Computed values

LAK on r²SCAN geometries predicts that an In atom (bonded to 6 O at 2.07 to 2.43 Å) in am-In2O3 (defect-free, melt-quenched sample 6) (remark: such values missed their lab check, which had only other elements; a learned potential made the glass) has a ¹¹⁵In quadrupolar coupling constant C_Q of -344 MHz.
LAK on r²SCAN geometries predicts that an In atom (bonded to 6 O at 2.10 to 2.22 Å) in amorphous In-Zn oxide (In:Zn = 5:1) (defect-free, quenched sample 3) (remark: such values missed their lab check, which had only other elements; a learned potential made the glass) has a ¹¹⁵In quadrupolar coupling constant C_Q of -146 MHz.
HSE06 on r²SCAN geometries predicts that an In atom (bonded to 6 O; to 5 O without the defect; 2.75 Å from the defect) at interstitial H (charge -1; as a hydroxyl; nearest metals Zn at 2.5 Å, Zn at 2.6 Å, In at 2.7 Å, In at 2.8 Å and In at 3.1 Å) in amorphous In-Ga-Zn oxide (In:Ga:Zn = 1:3:6) (remark: such values missed their lab check, which had only other elements; a learned potential made the glass; metals trap two of the electrons, and in HSE06 such forms are almost never as stable as charge +1) has a ¹¹⁵In quadrupolar coupling constant C_Q of 288 MHz.
r²SCAN with semicore states predicts that an In atom (bonded to 6 O at 2.15 to 2.24 Å) in amorphous oxide with a metal composition of In:Ga:Zn = 4:1:1 (defect-free, melt-quenched sample 6) (remark: such values missed their lab check, which had only other elements; a learned potential made the glass) has a ¹¹⁵In quadrupolar coupling constant C_Q of 90 MHz.
HSE06 on r²SCAN geometries gives an In atom (bonded to 5 O; 3.69 Å from the defect) at an O vacancy (charge 0; the missing O was bonded to 2 In and 1 Ga; nearest metals Ga at 1.6 Å, In at 2.0 Å, In at 2.3 Å, In at 3.6 Å and In at 3.7 Å) in In-Ga-O in the amorphous phase (In:Ga at. ratio 1:1) (remark: such values missed their lab check, which had only other elements; a learned potential made the glass) a ¹¹⁵In quadrupolar coupling constant C_Q of -170 MHz.
HSE06 on r²SCAN geometries predicts that an In atom (bonded to 5 O; 3.95 Å from the defect) at an O vacancy holding one H (charge +1; as H on metal; the missing O was bonded to 3 In and 1 Ga; nearest metals In at 2.1 Å, In at 2.3 Å, In at 2.3 Å, Ga at 2.4 Å and Ga at 3.7 Å) in amorphous oxide with a metal composition of In:Ga:Zn = 3:2:1 (remark: such values missed their lab check, which had only other elements; a learned potential made the glass) has a ¹¹⁵In quadrupolar coupling constant C_Q of 95 MHz.
DFT (r2SCAN) gives an In atom (bonded to 6 O; 2.38 Å from the defect) at an O vacancy (charge +2; the missing O was bonded to 2 In and 2 Ga; nearest metals Ga at 2.3 Å, Ga at 2.3 Å, In at 2.4 Å, In at 2.4 Å and In at 3.6 Å) in In-Ga-O in the amorphous phase (In:Ga at. ratio 2:1) (remark: such values missed their lab check, which had only other elements; a learned potential made the glass) a ¹¹⁵In quadrupolar coupling constant C_Q of 187 MHz and a η_Q of 0.67.
DFT (r2SCAN) predicts that an In atom (bonded to 5 O; 2.79 Å from the defect) at an O vacancy with one H 2.7 Å away (charge -1; as H on metal; the missing O was bonded to 3 In; the metals nearest to the vacant site are Ga at 1.6 Å, In at 2.1 Å, In at 2.1 Å, In at 2.2 Å and In at 3.9 Å) in amorphous oxide with a metal composition of In:Ga:Zn = 10:1:1 (remark: such values missed their lab check, which had only other elements; a learned potential made the glass; it may ionize in a larger cell; metals trap two of the electrons, and in HSE06 such forms are almost never as stable as charge +1) has a ¹¹⁵In quadrupolar coupling constant C_Q of -173 MHz and a η_Q of 0.12.
LAK on r²SCAN geometries predicts that an In atom (bonded to 5 O; to 6 O without the defect; 2.82 Å from the defect) at an O vacancy (charge +2; the missing O was bonded to 3 In and 1 Ga; nearest metals Ga at 2.0 Å, In at 2.3 Å, In at 2.7 Å, In at 2.8 Å and In at 3.1 Å) in In-Ga-O in the amorphous phase (In:Ga at. ratio 3:1) (remark: such values missed their lab check, which had only other elements; a learned potential made the glass) has a ¹¹⁵In quadrupolar coupling constant C_Q of -329 MHz.
r²SCAN with semicore states predicts that an In atom (bonded to 4 O at 2.01 to 2.10 Å) in amorphous In-Ga-Zn oxide (In:Ga:Zn = 2:3:1) (defect-free, quenched sample 4) (remark: such values missed their lab check, which had only other elements; a learned potential made the glass) has a ¹¹⁵In quadrupolar coupling constant C_Q of -349 MHz.